According to GGA-PBEsol, Ta2Hf2Ru (I4/mmm) has a N(E) within ~0.2 eV of EF of 1.109 states/eV per atom, a Voigt–Reuss–Hill shear modulus of 63.62 GPa, a VRH Young's modulus of 168.1 GPa, a C11 of 279.0 GPa, a C12 of 125.6 GPa and a C13 of 133.3 GPa. According to r2SCAN meta-GGA, PdNi2AgCu2 (Cmmm) has a N(E) within ~0.2 eV of EF of 0.793 states/eV per atom, a spin polarization near the Fermi level of -65.72 % and a maximum atom-resolved spin moment of 0.547 μ_B. At the OFR2 level, LaPtAs (I41md) shows a N(E) within ~0.2 eV of EF of 0.452 states/eV per atom. According to r²SCAN+rVV10, V2Co3Ni (Cmmm) (at 2.5 gigapascals) has a N(E) within ~0.2 eV of EF of 1.101 states/eV per atom. According to AM05, V2Al (Cmcm) (+2% (010) biaxial strain) has a N(E) within ~0.2 eV of EF of 0.982 states/eV per atom. At the rMS-RPBEl level, SrZrPd2 (P4/mmm) shows a N(E) within ~0.2 eV of EF of 0.634 states/eV per atom. At the HSE06 hybrid DFT level, SrAgSb (P-6m2) shows a N(E) within ~0.2 eV of EF of 0.097 states/eV per atom. According to r²SCAN+SOC, ScPtGa (P63/mmc) has a N(E) within ~0.2 eV of EF of 0.374 states/eV per atom.